Simulation summary

ωB97M-V with measured sublimation enthalpies run on reaction Ru(cymene)(tmm)(g) + 4 CH3CH(CH3)OH(g) → Ru(s) + 4 CH3C(CH3)O(g) + 7 C2H4(g), cymene: p-cymene, tmm: trimethylenemethane (remark: this method missed its lab check) finished: reaction enthalpy at 298 K = 4.01 eV
ωB97M-V with measured sublimation enthalpies run on reaction Mo(C6H6)(CO)3(g) + 3/2 O2(g) → Mo(s) + C6H6(g) + 3 CO2(g) (remark: this method missed its lab check) finished: reaction enthalpy at 298 K = -8.42 eV
CCSD(T) with measured sublimation enthalpies run on reaction IrCp(CO)2(g) + 1/2 HCHO(g) → Ir(s) + CpH(g) + 5/2 CO(g) finished: reaction enthalpy at 298 K = 0.95 eV
CCSD(T) with measured sublimation enthalpies run on the reaction Rh(C2H4)2(acac)(g) + 23/4 O2(g) → Rh(s) + 2 C2H4(g) + 5 CO2(g) + 7/2 H2O(g), acac: acetylacetonate finished: reaction enthalpy at 298 K = -25.65 eV